Simulation summary

| crystal | symmetry | system | theory | calculated band gap of the junction material with spin-orbit coupling [eV] |
|---|---|---|---|---|
| orthorhombic Bi$_2$Mg$_3$LiCsSe | Aem2, #39 | donors: 10, acceptors: 10, bias: 0.3 | HSE06 with spin-orbit coupling, on the junction's k-mesh | 1.15 |
| triclinic BeZnCuAg$_3$Si$_2$Se$_7$S | P1, #1 | donors: 10, acceptors: 10, bias: 0.3 | HSE06 with spin-orbit coupling, on the junction's k-mesh | 2.22 |
| tetragonal Cd$_2$GeSiAs$_4$ | I$\bar{4}$, #82 | donors: 10, acceptors: 10, bias: 0.3 | HSE06 with spin-orbit coupling, on the junction's k-mesh | 0.96 |